Calculations on rock salt gallium arsenide (No. 225) with PBEsol yield a formation energy of -0.04 eV per atom. In experiments on GaAs (F-43m), the formation enthalpy is -71 kJ/mol (298 K).

With r2SCAN, we obtain for orthorhombic Co-Pt-Ni compound Co4Pt3Ni (No. 71) a formation energy of -0.13 eV per atom.